First-principles data

r2SCAN+rVV10 run on K3Na3Pt3SbTe5 (Cm), dopant pair: middle finished: cell spin magnetic moment = 2 μ_B, maximum atom-resolved spin moment = 0.247 μ_B
PBEsol run on ordered In0.25Al0.75P0.75As0.25 (Pmm2), neutral Al vacancy (V(Al)) (site 3 of 3), supercell size: 32 atoms (remark: doubtful) finished: cell spin magnetic moment = 0.922 μ_B
PBEsol+U run on Cs2CoSiO4 (Cmc2_1), B substitutional on Si (B(Si)), substituted fraction x = 1/4 finished: cell spin magnetic moment = 13 μ_B, maximum atom-resolved spin moment = 3.020 μ_B
PBEsol run on potassium sodium chromium fluoride (K2NaCrF6) (Fm-3m), Sn substitutional on Cr (Sn(Cr)), substituted fraction x = 1/4 finished: cell spin magnetic moment = 10 μ_B, maximum atom-resolved spin moment = 2.496 μ_B
PBEsol run on LiNbO3-type ZnSnO3 (R3c), Re substituting for Sn, 1 in 8 finished: cell spin magnetic moment = 2.926 μ_B, maximum atom-resolved spin moment = 1.553 μ_B
BLYP run on K2NiF4-type dicalcium silicate (I4/mmm), Bi substitutional on Ca (Bi(Ca)), substituted fraction x = 1/18 finished: cell spin magnetic moment = 0.998 μ_B, maximum atom-resolved spin moment = 0.363 μ_B
PBEsol run on PtNiC6N6 (Fm-3m), neutral C-on-N antisite (C(N)), supercell size: 28 atoms finished: cell spin magnetic moment = 3 μ_B, maximum atom-resolved spin moment = 1.550 μ_B
r2SCAN+D3(BJ)-ATM run on ordered Y2Hf0.5Zr0.5O5 (P-1), F substitutional on O (F(O)) (site 4 of 5), substituted fraction x = 1/20 finished: cell spin magnetic moment = 1 μ_B, maximum atom-resolved spin moment = 0.185 μ_B
r2SCAN run on Cd3SeTe2 (C222), As substitutional on Te (As(Te)) (site 2 of 3), 12.5% As doping (remark: doubtful) finished: cell spin magnetic moment = 0.222 μ_B, maximum atom-resolved spin moment = 0.092 μ_B
LDA run on Mg3CdZn2Se6 (Cm), neutral Mg vacancy (site 1 of 3), 36-atom cell (remark: doubtful: the moment doesn't fit the electron count, so bands are partly filled on this k-mesh) finished: cell spin magnetic moment = 1.22 μ_B, maximum atom-resolved spin moment = 0.164 μ_B
PBEsol run on ordered InTe0.25Se0.375S0.375, N substitutional on Se (N(Se)) (site 3 of 3) in a sheet, substituted fraction x = 1/6 finished: cell spin magnetic moment = 1 μ_B, maximum atom-resolved spin moment = 0.441 μ_B
r2SCAN run on GaPSe4 (P-42c), Sn substitutional on Ga (Sn(Ga)), substituted fraction x = 1/4 finished: cell spin magnetic moment = 1 μ_B, maximum atom-resolved spin moment = 0.153 μ_B
r2SCAN run on intermetallic Ni5Sn (R32), neutral Sn-on-Ni antisite (Sn(Ni)) (next to 10 Ni and 2 Sn), supercell size: 24 atoms (remark: doubtful) finished: cell spin magnetic moment = 3.639 μ_B
PBEsol run on potassium phosphide (K2P3) (Fmmm), neutral P interstitial (P(i)), supercell size: 30 atoms (remark: doubtful) finished: cell spin magnetic moment = 0.108 μ_B, maximum atom-resolved spin moment = 0.013 μ_B
DD-RSH-CAM run on thallium copper indium chloride (TlCu2InCl6) (R-3), Ti substitutional on In (Ti(In)), substituted fraction x = 1/4 finished: cell spin magnetic moment = 1 μ_B, maximum atom-resolved spin moment = 0.919 μ_B
PBEsol run on cadmium cyanamide (R-3m), Cr substitutional on Cd (Cr(Cd)), substituted fraction x = 1/8 finished: cell spin magnetic moment = 3.981 μ_B, maximum atom-resolved spin moment = 3.150 μ_B
r2SCAN run on germanium disulfide (I-42d), In substitutional on Ge (In(Ge)), substituted fraction x = 1/16 (remark: doubtful: the moment doesn't fit the electron count, so bands are partly filled on this k-mesh) finished: cell spin magnetic moment = 0.801 μ_B, maximum atom-resolved spin moment = 0.072 μ_B
r2SCAN run on langasite Ba3Fe3Si2TaO14, neutral Ba vacancy (V(Ba)), supercell size: 46 atoms (remark: not the ground state) finished: cell spin magnetic moment = 28 μ_B, maximum atom-resolved spin moment = 3.856 μ_B
rev-vdW-DF2 run on pyrite-type magnesium peroxide, In substitutional on Mg (In(Mg)), 25% In doping finished: cell spin magnetic moment = 1 μ_B, maximum atom-resolved spin moment = 0.412 μ_B
LDA run on gallium aluminum nitride (GaAl5N6) (Amm2), neutral N vacancy (V(N)) (site 2 of 6), supercell size: 48 atoms finished: cell spin magnetic moment = 1 μ_B, maximum atom-resolved spin moment = 0.319 μ_B
r2SCAN+rVV10 run on francium manganese antimonide (FrMnSb) (P4/nmm), P substitutional on Sb (P(Sb)), substituted fraction x = 1/8 finished: cell spin magnetic moment = 0.000 μ_B, maximum atom-resolved spin moment = 4.369 μ_B
HSE06 run on Sr2CoO2Cl2 (I4/mmm), Cu substitutional on Co (Cu(Co)), substituted fraction x = 1/5 (remark: doubtful) finished: cell spin magnetic moment = 11 μ_B, maximum atom-resolved spin moment = 2.666 μ_B
LDA run on MgMoN2 (P63/mmc), Au substituting for Mg, 1 in 8 (remark: doubtful) finished: cell spin magnetic moment = 0.388 μ_B, maximum atom-resolved spin moment = 0.122 μ_B
r2SCAN run on ordered GeZr0.5Ti0.5O3 (R3m), Li substitutional on Ge (Li(Ge)) (site 2 of 2), substituted fraction x = 1/6 finished: cell spin magnetic moment = 1.001 μ_B, maximum atom-resolved spin moment = 0.350 μ_B
r2SCAN run on α-strontium metatantalate, Ru substitutional on Ta (Ru(Ta)), substituted fraction x = 1/8 finished: cell spin magnetic moment = 3 μ_B, maximum atom-resolved spin moment = 1.709 μ_B
r2SCAN+D3(BJ) run on InGa3Te3Se (P3m1), As substituting for Se, 1 in 4 (remark: doubtful: the moment doesn't fit the electron count, so bands are partly filled on this k-mesh) finished: cell spin magnetic moment = 0.556 μ_B, maximum atom-resolved spin moment = 0.052 μ_B
PBEsol+SOC run on CdZnGeO4 (Cmcm), Cu substitutional on Cd (Cu(Cd)), substituted fraction x = 1/4 finished: cell spin magnetic moment = 0.997 μ_B, maximum atom-resolved spin moment = 0.607 μ_B, largest orbital moment magnitude on any atom = 0.088 μ_B
PBEsol run on Nb2AlC MAX phase (P6_3/mmc), Fe substitutional on Al (Fe(Al)), 12.5% Fe doping (remark: doubtful) finished: cell spin magnetic moment = 2.841 μ_B
r2SCAN+D3(BJ)-ATM run on Mg2CdHgTe4 (Amm2), Bi substituting for Te (next to 1 Cd, 1 Hg and 2 Mg), 1 in 16 (remark: doubtful) finished: cell spin magnetic moment = 0.291 μ_B, maximum atom-resolved spin moment = 0.061 μ_B
SOGGA11 run on barium zirconium oxide (Ba2Zr3O8) (C2/m), Lu substitutional on Zr (Lu(Zr)) (site 1 of 2), substituted fraction x = 1/6 finished: cell spin magnetic moment = 0.998 μ_B, maximum atom-resolved spin moment = 0.117 μ_B
r2SCAN run on MgCu2P2O8 (P1), Sb substituting for P (site 2 of 2), 1 in 8 finished: cell spin magnetic moment = 0.000 μ_B, maximum atom-resolved spin moment = 0.722 μ_B
LDA run on Hf2N2Se (Immm), Bi substitutional on Se (Bi(Se)), substituted fraction x = 1/5 finished: cell spin magnetic moment = 0.949 μ_B, maximum atom-resolved spin moment = 0.196 μ_B